Simulation summary

compound, space group, functional, remark, result, experimental value
InSe(0001) (P63/mmc) with a Pb(111) overlayer, -, r2SCAN+rVV10, -, d_min (film–substrate) 3.41 Å; interface dipole barrier -0.513 eV, -
I41/amd ZrSiO4(100) on R-3m Al4C3(0001), -, r2SCAN+rVV10, -, work of separation 0.906 J/m²; d_min (film–substrate) 1.91 Å; interface dipole barrier -0.380 eV, -
Bi2Te2S(0001) deposited on BaTe2(100), -, r2SCAN+rVV10 with HSE06 band edges, -, valence band step from BaTe2 to Bi2Te2S -0.766 eV; conduction band step from BaTe2 to Bi2Te2S -1.61 eV, -
Sr3SiO5(110) deposited on TaON(100), -, r2SCAN+rVV10 with HSE06 band edges, -, valence band step from TaON to Sr3SiO5 0.510 eV; conduction band step from TaON to Sr3SiO5 3.04 eV, -
SmRh(110)/MgAl2Se4(0001), -, r2SCAN+rVV10 with HSE06 band edges, this method failed a lab check: a barrier's change between two metals on one substrate; 4f levels left out, ΦBn 0.0592 eV; ΦBp 1.90 eV, -
Cu2ZnSiS4(010) with a GdVO4(100) overlayer, -, r2SCAN+rVV10, -, work of separation 0.806 J/m²; d_min (film–substrate) 2.00 Å; interface dipole barrier 0.0111 eV, -
CdSnAs2(110) with a NbGa3(101) overlayer, -, r2SCAN+rVV10, this method failed a lab check: work of separation, work of separation 1.72 J/m², -
"polar orthorhombic ZrO2(110) deposited on KI(100), lattice match 2", -, r2SCAN+rVV10 with HSE06 band edges, -, valence band step from KI to ZrO2 -0.618 eV; conduction band step from KI to ZrO2 0.172 eV, -
hexagonal NbN(10-11) with a Ta2AlC(0001) overlayer, -, r2SCAN+rVV10, -, work of separation 4.59 J/m²; d_min (film–substrate) 2.38 Å; contact potential Vc 1.40 eV, -
Al(111)/ZnGeO3(0001), -, r2SCAN+rVV10 with HSE06 band edges, this method failed a lab check: a barrier's change between two metals on one substrate, ΦBn 0.256 eV; ΦBp 4.21 eV, -
a-Al0.5Sc0.5O0.91N0.39 on 4H-SiC, -, r2SCAN with hybrid band edges, a learned potential made the glass; this method failed a lab check: barrier for electrons, conduction band step from 4H-SiC to Al0.5Sc0.5O0.91N0.39 0.725 eV, -
AlGaN2(010) [wurtzite (10-10)] with a NiB(111) overlayer, -, r2SCAN+rVV10, -, d_min (film–substrate) 1.46 Å; interface dipole barrier 0.782 eV, -
P2/c GdTaO4(001) on P-43m Cu3NbSe4(110), -, r2SCAN+rVV10 with HSE06 band edges, 4f levels left out, valence band step from Cu3NbSe4 to GdTaO4 -3.17 eV; conduction band step from Cu3NbSe4 to GdTaO4 0.285 eV, -
Mg2GeO4(110) with a Co2FeGa(110) overlayer, -, r2SCAN+rVV10, this method failed a lab check: work of separation, work of separation 1.79 J/m², -
hexagonal Si3N4(10-10) with a TiN(100) overlayer, -, r2SCAN+rVV10, this method failed a lab check: work of separation, work of separation 2.38 J/m², -
Dy2O3(110) with a TiN(100) overlayer, -, r2SCAN+rVV10, -, d_min (film–substrate) 2.11 Å; interface dipole barrier 1.07 eV, -
Si(111) contacted by RuAl, -, r2SCAN with HSE06 band edges, this method failed a lab check: a barrier's change between two nitrides or other such compounds on Si or Ge, ΦBn 0.671 eV; ΦBp 0.448 eV, -
ZnAl2O4(110) with an InSb(110) overlayer, -, r2SCAN+rVV10, -, work of separation 0.582 J/m²; d_min (film–substrate) 2.12 Å; interface dipole barrier -0.303 eV, -
SrHg(110) with a CuS2(100) overlayer, -, r2SCAN+rVV10, -, work of separation 1.76 J/m²; d_min (film–substrate) 2.88 Å; contact potential Vc 2.39 eV, -
junction between GaP and GaAs1−xPx (x = 0.8125) on AlP(001), -, HSE06 + spin-orbit coupling, -, conduction band step from GaP to GaAs0.1875P0.8125 0.0675 eV; valence band step from GaAs0.1875P0.8125 to GaP -0.117 eV; calculated bandgap of GaP 2.15 eV; calculated bandgap of GaAs0.1875P0.8125 2.10 eV, -
"CaF2(110) deposited on Si(110), lattice match 2", -, r2SCAN+rVV10 with HSE06 band edges, -, valence band step from Si to CaF2 -6.68 eV; conduction band step from Si to CaF2 1.70 eV, "the interface of CaF2 with Si: conduction band offset 2.8 eV (in size, (111) face, average value, photoemission)"
Pt(111)/Ba2ZnSb2(010), -, r2SCAN+rVV10 with HSE06 band edges, this method failed a lab check: a barrier's change between two metals on one substrate, ΦBn 0.249 eV; ΦBp 0.366 eV, -
Bi2Se3/phosphorene vdW heterojunction, -, r2SCAN+rVV10 with HSE06 band edges, "unreliable, as it has next to no gap", conduction band step from phosphorene to Bi2Se3 -1.53 eV, -
Gd3GaO6(110) with a TiAlN2(001) [rock salt (100)] overlayer, -, r2SCAN+rVV10, -, d_min (film–substrate) 1.86 Å; interface dipole barrier 1.30 eV, -
"MgTe(11-20) deposited on Tb2O2Te(102), lattice match 2", -, r2SCAN+rVV10 with HSE06 band edges, 4f levels left out, valence band step from Tb2O2Te to MgTe -0.432 eV; conduction band step from Tb2O2Te to MgTe 0.916 eV, -
rhombohedral InNbO3, "R-3, no. 148", hybrid DFT (HSE06), -, calculated energy gap 1.54 eV, -
WTeS/WSe2 vdW heterojunction, -, HSE06 with r2SCAN's spin-orbit shift, -, calculated bandgap of WSe2 1.72 eV; calculated bandgap of WTeS 1.65 eV, -
RbLaO2(0001) with a hexagonal Si3N4(0001) overlayer, -, r2SCAN+rVV10, -, work of separation 0.408 J/m²; d_min (film–substrate) 3.03 Å; interface dipole barrier 2.62 eV, -
Mg2SiO4(101) deposited on SrN6(001), -, r2SCAN+rVV10 with HSE06 band edges, -, valence band step from SrN6 to Mg2SiO4 -0.134 eV; conduction band step from SrN6 to Mg2SiO4 1.73 eV, -
SiGe(110) with a Co2FeSi(110) overlayer, -, r2SCAN+rVV10, this method failed a lab check: work of separation, work of separation 3.03 J/m², -
junction between AlSb and InAs1−xSbx (x = 0.1875) on InAs(110), -, HSE06 + spin-orbit coupling, -, conduction band step from AlSb to InAs0.8125Sb0.1875 -1.24 eV; valence band step from InAs0.8125Sb0.1875 to AlSb 0.0125 eV; calculated bandgap of AlSb 1.36 eV; calculated bandgap of InAs0.8125Sb0.1875 0.136 eV, -
Pb2OClF(010) with a LaTe(100) overlayer, -, r2SCAN+rVV10, -, d_min (film–substrate) 2.88 Å; interface dipole barrier -0.689 eV, -